{"formula": "SrCaSe₂", "sg": "R-3m, no. 166", "xc": "r2SCAN+rVV10", "net moment [μB/atom]": 0.0}
{"formula": "FeNiPt₂", "sg": "P4/mmm, no. 123", "xc": "r2SCAN", "net moment [μB/atom]": 1.2}
{"formula": "Gd₂MnIrB₄", "sg": "P2₁/m, no. 11", "xc": "r2SCAN+rVV10", "net moment [μB/atom]": 1.5}
{"formula": "Heusler Fe₂VSi", "xc": "r2SCAN", "net moment [μB/atom]": 0.0}
{"formula": "NaTl₂AgMo₉Se₁₁", "sg": "Cc, no. 9", "xc": "HSE06", "net moment [μB/atom]": 0.0}
{"formula": "TlIr3Sb2Te6", "sg": "C2/m", "xc": "r2SCAN", "net moment [μB/atom]": 0.0}
{"formula": "KLa₃Lu₂Ti₂O₁₂", "sg": "Pn-3, no. 201", "xc": "PBE0", "net moment [μB/atom]": 0.0}
{"formula": "ScHf₄Ag₂B₈", "sg": "P3m1, no. 156", "xc": "r2SCAN", "net moment [μB/atom]": 0.0}
{"formula": "BaGaSiH", "sg": "R3m, no. 160", "xc": "HSE06+D3", "net moment [μB/atom]": 0.0}
{"formula": "Fe₃Ag₂Au₃", "sg": "P4/mmm, no. 123", "xc": "r2SCAN", "remark": "the magnetic order is undecided", "net moment [μB/atom]": 0.0}
{"formula": "Sc2AuZn", "sg": "P4/mmm", "xc": "r2SCAN", "net moment [μB/atom]": 0.0}
{"formula": "CoSbTe", "sg": "P2/m, no. 10", "xc": "r2SCAN", "net moment [μB/atom]": 0.1}
{"formula": "LiPtIn2", "sg": "Fm-3m", "xc": "r2SCAN+rVV10", "net moment [μB/atom]": 0.0}
{"formula": "Co₃CuAl₄Si₂", "sg": "P-3m1, no. 164", "xc": "r2SCAN", "net moment [μB/atom]": 0.0}
{"formula": "Mg₂Al₂S₅", "sg": "P-3m1, no. 164", "xc": "optB86b-vdW", "net moment [μB/atom]": 0.0}
{"formula": "Co₂AuO₄H", "sg": "R-3m, no. 166", "xc": "r2SCAN+U", "net moment [μB/atom]": 0.0}